Computed values

According to DFT (PBEsol), triclinic Cu2InBTeSe3 (P1, No. 1) has a m_e* of 0.08 m₀.
At the BEEF-vdW level, Sc2GaAlN4 (P4/mmm) (at 3 GPa) shows a cell volume per atom of 10.4 Å³/atom.